{"compound": "Li2BiSbTe4", "space_group": "P2/m", "system": "neutral Sb-on-Te antisite (next to 2 Bi, 3 Li and 1 Sb), 32-atom cell", "method": "r²SCAN", "average outward movement of the atoms coordinating the defect site [Å]": 0.004, "maximum atomic displacement in the host lattice [Å]": 0.181}
{"compound": "tetragonal Cd2PbGeP4", "space_group": "I-4", "method": "LDA", "average volume per atom [Å³ per atom]": 23.7}
{"compound": "(11-20) trigonal MgCd2STe2 surface", "space_group": "P3m1", "system": "11.0 Å film", "method": "WC", "remark": "doubtful: it includes the strain energy of another functional's geometry", "surface energy [J m-2]": 0.27}
{"compound": "hexagonal Zr5Sn3N", "space_group": "P63/mcm", "method": "r²SCAN", "cell parameter a [Å]": 8.452, "c [Å]": 5.775}
{"compound": "(100) tetragonal BaNiGa3 surface", "space_group": "I4mm", "system": "11.0 Å film", "method": "HSE06", "remark": "doubtful: it includes the strain energy of another functional's geometry", "surface energy [J m-2]": 0.80}
{"compound": "rhombohedral In4NAs2Sb", "space_group": "R3m", "system": "point defect H_i^0, 32-atom cell", "method": "r2SCAN+SOC", "DOS near E_F (about ±0.4 eV) [states/eV per atom]": 0.119}
{"compound": "MgCu2O4", "space_group": "Imma", "system": "neutral Cu vacancy (6-fold site), 28-atom cell", "method": "r²SCAN", "remark": "doubtful", "average outward movement of the atoms coordinating the defect site [Å]": 0.264, "maximum atomic displacement in the host lattice [Å]": 0.442}
{"compound": "(100) orthorhombic ZrWGe surface", "space_group": "Pnma", "system": "14.0 Å film", "method": "HSE06", "calculated E_g [eV]": 0.00}
{"compound": "cubic Cs2PoI6", "space_group": "Fm-3m", "method": "HSEsol", "calculated E_g [eV]": 2.39}
{"compound": "monoclinic Mg3YRhNi7", "space_group": "Cm", "system": "point defect Cd_Mg (next to 1 Mg, 9 Ni, 3 Rh and 3 Y), 1 in 9", "method": "SevenNet-l3i5 (machine-learned potential)", "substitution energy [eV]": 0.45}
{"compound": "Ti4CoBi2", "space_group": "I4/mcm", "method": "PET-OMat-S (machine-learned potential)", "formation enthalpy [eV atom⁻¹]": -0.31}
{"compound": "EuHgPb", "space_group": "P63mc", "system": "(10-10) surface, 17.2 Å film", "method": "HSEsol", "remark": "doubtful: it includes the strain energy of another functional's geometry", "surface energy [J m-2]": 0.94}